Computed values

lithium thallium gallium selenide Li2TlGaSe4 [#82], neutral gallium antisite on the thallium site (Ga_{Tl}), 64 atoms per supercell, pure elements as reference by DFT (r2SCAN) => defect formation energy -1.17 eV
V7Fe6 [R-3m], (10-11) surface, 11.9 Å film by DFT (r2SCAN) (remark: doubtful) => density of states within about 0.2 eV of the Fermi level 0.920 states/eV per atom, spin polarisation near the Fermi level 4.75 %, largest spin moment on one atom 3.100 μB
rubidium antimonide RbSb [#19], (001)-oriented surface, film 6.4 angstroms in thickness by DFT (r2SCAN) => surface energy 0.17 J/m2
thortveitite-type Sc2Ge2O7 by DFT-PBEsol => lattice constant a 6.515 Å, lattice constant b 8.714 Å, lattice constant c 4.929 Å
Ba3Au8Sn3 [P-1], As substituting for Sn (5-fold site), 1 in 6 by DFT (LDA) (remark: doubtful: it includes the strain energy of another functional's geometry) => substitution energy 0.40 eV
intermetallic NbRhNi2 (001) surface [#59], film 9.2 angstroms in thickness by DFT-PBEsol => density of states within about 0.2 eV of the Fermi level 0.796 states/eV per atom
cadmium tin telluride CdSn3Te4 [#123], (110)-oriented surface, film 6.2 angstroms in thickness by DFT (r2SCAN) => mean distance to the nearest neighbour 2.906 Å, distance between the film's outermost nuclei 3.499 Å, shortest distance between two atoms 2.872 Å
potassium sodium phosphide KNa2P [#225], (110)-oriented surface, film 7.6 angstroms in thickness by hybrid DFT (HSE06) => mean distance to the nearest neighbour 2.977 Å, distance between the film's outermost nuclei 5.495 Å, shortest distance between two atoms 2.833 Å
BaH2Cu3V2O10 [C2/m], neutral Cu vacancy (2-fold site), 36-atom cell by DFT (r2SCAN) (remark: not the ground state) => net spin moment of the cell 7 μB, largest spin moment on one atom 0.885 μB
molybdenum vanadium oxide Mo2VO6 [#136], (001)-oriented surface, film 16.6 angstroms in thickness by DFT-PBEsol => surface energy 1.52 J/m2
Sr2Cu2Zn [C2/m] by DFT (r2SCAN) => bulk modulus 35 GPa
magnesium cadmium zinc oxide Mg2CdZn2O5 [#44], copper incorporated on the zinc sublattice (Cu_{Zn}) (site 1 of 2), substitution level 1/10 by DFT-PBEsol => calculated gap between filled and empty levels 0.073 eV
intermetallic PdAu8 (110) surface [#139], film 18.2 angstroms in thickness by PET-MAD-S 1.6 (machine-learned potential) => surface energy 1.08 J/m2
silver palladium indium antimonide Ag4Pd2InSb [#71] by PET-OMAD-S (machine-learned potential) => volume 17.4 Å³/atom
intermetallic FeCoPd2 [#139] by EAM (force field) => volume 13.3 Å³/atom
AgBi3O4Br2 [Amm2], neutral O vacancy, 30-atom cell by DFT (r2SCAN) => mean outward shift of the defect site's first shell of neighbours -0.127 Å, largest shift of a host atom 1.316 Å
intermetallic MnFeAl2, film with its surfaces parallel to the (110) planes, about 8 Å thick, with ruthenium in place of the outermost iron by hybrid DFT (HSE06) => net moment 1.23 μB/atom
L12 FePd3 [Pm-3m], (311) surface, 4.6 Å film by HSE03 (remark: doubtful: the cells may be in different spin or electronic states, so their differences needn't come from the stated change) => density of states within about 0.2 eV of the Fermi level 0.302 states/eV per atom, spin polarisation near the Fermi level -23.17 %, largest spin moment on one atom 3.837 μB
V12Al3Ge [Pmmm], Ga substituting for Al (site 2 of 2), 1 in 6 by r²SCAN+D3(BJ)-ATM => substitution energy -0.25 eV
rubidium sodium magnesium phosphide RbNaMg2P2 [#99], neutral rubidium vacancy (V_{Rb}), 24 atoms per supercell, pure elements as reference by AM05 (remark: doubtful: it includes the strain energy of another functional's geometry) => defect formation energy 2.07 eV
Ta4Al2CN [P-3m1], (11-20) surface, 6.0 Å film by hybrid DFT (HSE06) => density of states within about 0.2 eV of the Fermi level 0.468 states/eV per atom
PuNiC2 [Amm2], (010) surface, 9.0 Å film by PBEsol+SOC => surface energy 2.31 J/m2
intermetallic La2PdGa10 (101) surface [#139], film 12.9 angstroms in thickness by WC => density of states within about 0.2 eV of the Fermi level 0.342 states/eV per atom
intermetallic TiAgIn, film with its surfaces parallel to the (11-20) planes, about 9 Å thick, with magnesium in place of the outermost silver by DFT (r2SCAN) (remark: doubtful) => work function 3.80 eV
Ta2Pt9Ni [P4/mmm] by DFT (r2SCAN) => density of states within about 0.4 eV of the Fermi level 0.498 states/eV per atom, spin polarisation near the Fermi level -30.61 %, largest spin moment on one atom 1.088 μB
palladium gallium fluoride PdGaF6 [#2], (010)-oriented surface, film 3.7 angstroms in thickness by hybrid DFT (HSE06) => calculated band gap 0.00 eV
W2B2C [Imm2] by DFT-PBEsol (remark: doubtful: the cell and its end members may not have kept one structure) => energy of mixing from W2B3 and W2C3 in the Imm2 structure 208.8 meV/atom
Sc4P2SeS [#15] by DFT-PBEsol => volume 18.3 Å³/atom
Ag2GeS3 [#36], selenium incorporated on the sulfur sublattice (Se_{S}) (next to 1 Ge), substitution level 1/24 by DFT (r2SCAN) => lattice constant a 11.85 Å, lattice constant b 7.054 Å, lattice constant c 6.453 Å, mean distance from the doped site to its nearest neighbour 2.302 Å, change in volume per atom 0.512 %
intermetallic LiCu3AgZn4 [#44] by HSE03 => volume 13.9 Å³/atom
Sc2InN3 [P2/m], Hg substituting for In, 1 in 4 by DFT (LDA) (remark: doubtful: it includes the strain energy of another functional's geometry) => substitution energy 2.96 eV
intermetallic SrRh2Ga2 [#139] by PET-OMat-S (machine-learned potential) (remark: without LO-TO splitting) => top optical phonon 244 cm-1